| crystal | space group | case | functional | remark | result | measured |
|---|---|---|---|---|---|---|
| SiC | P6_3mc | recoiling Si atom, 4H polytype, on one of the polytype's inequivalent sites, bonded to 4 C, 192-atom cell at 0 K, kicked about 3° off [11-20], 37° from pointing at a bonded neighbour, on a line that passes 0.2 Å from the Si atom 3.1 Å ahead, one trajectory after a recoil of 56.3 eV | r²SCAN molecular dynamics | - | potential energy relative to the perfect crystal at 36.87 fs 39.28 eV; potential energy relative to the perfect crystal at 55.42 fs 43.83 eV; potential energy relative to the perfect crystal at 83.25 fs 39.50 eV; potential energy relative to the perfect crystal at 124.05 fs 37.51 eV; potential energy relative to the perfect crystal at 184.47 fs 37.26 eV; potential energy relative to the perfect crystal at 277.3 fs 34.57 eV | - |
| yttrium oxide (Y2O3) | Ia-3 | bixbyite-type structure | r2SCAN | - | a 10.613 Å | a = 10.621 Å (cubic) |
| a 4-atom Nb cluster on bare TiN(111), ending in Ti | - | lowest form found, unreacted with the surface | RPBE | the same calculation in r2SCAN+rVV10 missed its lab check; the program warned about an electronic state; the slab's magnetism may be an artefact | binding energy per atom relative to isolated adatoms (positive = bound) 0.75 eV; adatom detachment energy (one atom, final state an isolated adatom) 1.12 eV | - |
| clean NiSi(010) (Pnma setting, b the shortest axis) | - | surface Si atom (bonded to 4 Ni and Si, and to C of the adsorbate; level with the adsorbate-free surface's top heavy atom) beside intact adsorbed CoCp2, coverage 0.89 per nm² | RPBE ΔSCF on r²SCAN+rVV10 geometries | its lab check passed, but had no case like this; the thin slab distorts; the surface is metastable, as it has a lower form; partly dissociated, with a bond stretched by over 18%; a bond of the surface opens | Si 2p3/2 BE (vs. EF, one-point calibration to experiment) 99.52 eV; Si 2p3/2 relative binding energy (substrate line set to zero) -0.15 eV | - |
| amorphous mixed oxide of indium, gallium and zinc in the atomic proportions 5:1:6 | - | O atom (neighbours Ga at 1.85 Å (which has 4 O), Zn at 2.10 Å (4 O), Zn at 2.11 Å (4 O), In at 2.48 Å (6 O); 1.64 Å from the defect) at an O vacancy (charge +2; the missing O was bonded to 1 In, 1 Ga and 2 Zn; nearest metals Zn at 1.9 Å, Zn at 2.2 Å, Ga at 2.4 Å, In at 2.6 Å and Zn at 3.1 Å), 1 eV broadening, energy scale calibrated to ZnO's measured peak | r²SCAN with half a core hole | such values missed their lab check; a learned potential made the glass | oxygen K-edge XAS onset (0.25 Mb cross-section threshold) 531.73 eV; center of mass of the O K-edge XAS spectrum between 528 and 548 eV 538.37 eV; E_peak (O K-edge XAS, peak 1 of 3) 534.3 eV; energy of the 2nd of 3 peaks in the O K-edge XANES 536.4 eV; O K-edge absorption peak energy (3rd of 3 peaks) 538.6 eV | - |
| amorphous In2O3 (a-In2O3) | - | O atom (bonded to 4 In; 2.76 Å from the defect) at an O vacancy holding two H (charge 0; as two H on metals; the missing O was bonded to 4 In; nearest metals In at 2.0 Å, In at 2.2 Å, In at 2.3 Å, In at 2.4 Å and In at 3.3 Å) | r2SCAN | such values missed their lab check; a learned potential made the glass | ¹⁷O quadrupole coupling C_Q (eQV_zz/h) 1.46 MHz; asymmetry parameter of the nuclear quadrupole interaction 0.88 | - |
| vacancy on the C site near the interface of SiO2 on the polar faces of 4H-polytype SiC, model 3 | - | 3.2 Å into the 4H-SiC from interface 2, the C face, (000-1), of 4H-SiC against SiO2, at a site bonded to 4 Si, Fermi level at the VBM of 4H-SiC, against graphite | HSE06 | one site in one model; the carrier is trapped on other atoms nearby; involves a charge that breaks a bond of the interface's own; not checked against measurements | E_f (q = -1) 7.18 eV; E_f (q = -2) 9.68 eV | - |
| migration of phosphorus in the plane of the coincidence interface between Ir(111) and the N-terminated (111) face of TiN | - | matched at 16:13 surface cells, rotated by 13.9°, TiN strained by 0.8% and 0.8% | RPBE | the same calculation in r2SCAN missed its lab check; an idealized interface | relative stability of substitutional P (energy above the lowest-energy P state there) 0.00 eV; relative stability of the P_Ir–V_Ir pair (energy above the most stable P state there) 0.38 eV; relative energy of the P interstitial or interstitialcy, referenced to the most stable P state there 0.07 eV | - |
| cubic BN | - | B_N defect, net spin 2 μB at charge 0 and 1 μB at charge -1 | DD-r²SCAN | the spin is unsure; such values missed their lab check | vertical emission energy for radiative electron capture at charge state 0 2.89 eV; E_abs for electron photoemission to the conduction band from q = -1 (vertical) 4.52 eV; vertical emission energy for radiative capture of a hole by the defect in charge state -1 2.16 eV; vertical excitation energy from the VBM to the defect level, initial charge state 0 3.79 eV | - |
| hydroxylated α-cristobalite SiO2(101) (single silanols, 4.9 OH/nm²) | - | band of the bend of OH bonded to Si (the lower in wavenumber of 2 such; one mode per cell) at the reacting site after the step O-SiMe3* + SiH(NMe2)3 → O-SiH(NMe2)2* + SiMe3(NMe2) (earlier: SiMe3(NMe2) binds at O-H and loses NMe2 as HNMe2), 1.6 nm² cell | PBEsol | such values missed their lab check in r2SCAN+rVV10; the product may have lower forms | harmonic vibrational wavenumber ν̃ 1063 1/cm | - |
| NH3* → NH2* + H* on acac-precovered Mo(321) (1.8 acac/nm²) | - | 1.67 nm² cell, acac: acetylacetonate | harmonic transition-state theory on r²SCAN+rVV10//rev-vdW-DF2 | the same calculation in rev-vdW-DF2 missed its lab check on clean surfaces' barriers; the layer has a lower arrangement that the search missed; any barrier to entering the layer is left out | log10 of the reactive sticking coefficient at 300 °C, neglecting site blocking by the layer 0.0 | - |
| Mo(hfac)3(s) | - | molecular crystal, space group P-3, 6 formula units per primitive cell | rev-vdW-DF2 | - | D_calc 2.153 g/cc; lattice constant a 18.282 Å; lattice constant c 11.462 Å | - |